DFT results

| Formula | Symmetry | System | Functional | Remark | ΔE_sub [eV] |
|---|---|---|---|---|---|
| cubic Laves phase TiCo₂ | - | Ni on the Co site, 1 of 16 replaced | LDA | doubtful: it includes the strain energy of another functional's geometry | 0.08 |
| W | Im-3m | Mn substituting for W, 1 in 32 | PBEsol | - | 0.65 |
| In₂Al₂P₃As | Pm | Se on the As site, 1 of 4 replaced | AM05 | doubtful: it includes the strain energy of another functional's geometry | 0.05 |
| InAlSb2 | R3m | Sn substituting for Sb (next to 3 Al and 1 In), 1 in 14 | PBEsol | - | 0.82 |
| α-Ga4GeO8 | C2/m | Si substituting for Ga (6-fold site), 1 in 8 | MACE-MPA-0 (machine-learned potential) | - | -1.51 |
| Mg7ZnO8 | Cmmm | F substituting for O (site 3 of 4), 1 in 16 | LDA | - | 2.50 |
| GeSiO4 | Cmmm | Ga substituting for Si, 1 in 8 | PET-MAD-S 1.6 (machine-learned potential) | - | 3.99 |
| Cd₆SSe₅ | P3m1 | As on the Se site (site 3 of 5), 1 of 15 replaced | WC | doubtful: it includes the strain energy of another functional's geometry | 1.99 |
| Co3NiSi8 | Pm-3m | Ge substituting for Si, 1 in 16 | PBEsol | doubtful: it includes the strain energy of another functional's geometry | 0.69 |
| TaSiAs | P4/nmm | Hf on the Ta site, 1 of 8 replaced | TPSS | doubtful: it includes the strain energy of another functional's geometry | -0.71 |
| PtPdSi2 | P4mm | As substituting for Si (next to 4 Pd and 2 Pt), 1 in 16 | PBEsol | doubtful: it includes the strain energy of another functional's geometry | 1.27 |
| ordered In₀.₅Ga₀.₅P | Pm | Ge on the P site (site 4 of 6), 1 of 12 replaced | PBE+D3 | doubtful: it includes the strain energy of another functional's geometry | 1.48 |
| FeB-type lanthanum monosilicide | Pnma | As on the Si site, 1 of 16 replaced | PET-MAD-S 1.6 (machine-learned potential) | - | -0.86 |
| LiPt3CdZn3 | P-4m2 | Au substituting for Li, 1 in 4 | PBEsol | - | 1.20 |
| PbGeSi14 | P-42m | In substituting for Si (site 5 of 5), 1 in 28 | PBEsol | doubtful: it includes the strain energy of another functional's geometry | 0.69 |
| RuCoNi₂Si₈ | Cmmm | Ag on the Ni site, 1 of 4 replaced | PBE | - | 2.75 |
| Hf₆C₅ | C2/m | P on the C site (site 3 of 3), 1 of 15 replaced | r2SCAN | - | 0.79 |
| Co₂HfSi₂ | I4/mmm | As on the Si site, 1 of 10 replaced | rSCAN | doubtful: it includes the strain energy of another functional's geometry | 0.66 |
| MgCdZnO₃ | Cm | Al on the Zn site, 1 of 6 replaced | LDA | doubtful: it includes the strain energy of another functional's geometry | -3.72 |
| Sr₂ZrTiO₆ | I4/m | Ca on the Sr site, 1 of 6 replaced | r2SCAN | - | 0.31 |
| Ge3Si5 | Pm | As substituting for Si (site 1 of 5), 1 in 20 | AM05 | doubtful: it includes the strain energy of another functional's geometry | 0.58 |
| NbWS₃Te | P3m1 | I on the Te site, (0001) biaxial strain ε∥ = +0.8% (ordered-cell indexing), 1 of 4 sublattice sites | LDA | doubtful: it includes the strain energy of another functional's geometry | -0.19 |
| In₃Ga₂AlP₆ | P3m1 | Hg on the Ga site (site 1 of 2), 1 of 6 replaced | revPBE+D3(BJ) | doubtful: it includes the strain energy of another functional's geometry | 1.88 |
| SnSi7 | P-43m | C substituting for Si (next to 3 Si and 1 Sn), 1 in 28 | PBE | - | 1.42 |